First-principles data

| crystal | system | functional | remark | P-O bond distance [Å] | smallest bond length d(P–Cl) [Å] | longest P-Cl bond distance [Å] | z coordinate relative to the highest non-hydrogen atom of the slab without adsorbate [Å] |
|---|---|---|---|---|---|---|---|
| clean Cu(111) surface | P atom (bonded to O and 3 Cl) of intact adsorbed POCl3, coverage 1.14 per nm² | r²SCAN+rVV10 | at best metastable, as a reacted form is lower | 1.47 | 1.99 | 2.00 | 3.3 |